{"compound": "V_Ga near the interface of pseudomorphic Al0.5Ga0.5N on GaN(0001)", "system": "GaN side of interface 2, the N-face (000-1) of GaN facing Al0.5Ga0.5N, 4.2 Å in, 4 N neighbours", "method": "HSE06", "remark": "one site in one model; this method missed its lab check", "Fermi-contact term A_iso for N-14, atom of highest spin density, q = 0 [MHz]": 12.2}
{"compound": "Ga_Si near the interface of the SiO2-capped polar faces of Al0.25Ga0.75N", "system": "a-SiO2/Al0.25Ga0.75N(000-1) N-face, interface 2, 2.0 Å into the a-SiO2, site bonded to 1 N and 3 O", "method": "HSE06", "remark": "one site in one model; this method missed its lab check", "Fermi-contact term A_iso for N-14, atom of highest spin density, q = 0 [MHz]": 31.1}
{"compound": "V_Ga near the interface of pseudomorphic Al0.25Ga0.75N on GaN(0001)", "system": "1.6 Å deep on the Al0.25Ga0.75N side of interface 1 with Ga-polar (0001) GaN, 4 N neighbours", "method": "HSE06", "remark": "one site in one model; this method missed its lab check", "Fermi-contact term A_iso for N-14, atom of highest spin density, q = -2 [MHz]": 38.6}
{"compound": "N substituting for O near the a-SiO2/a-InGaZnO4 interface", "system": "1.3 Å deep in the a-InGaZnO4 layer measured from interface 1, bonded to 1 Ga and 2 In", "method": "HSE06", "remark": "one site in one model; this method missed its lab check", "Fermi-contact term A_iso for N-14, atom of highest spin density, q = +3 [MHz]": 31.5}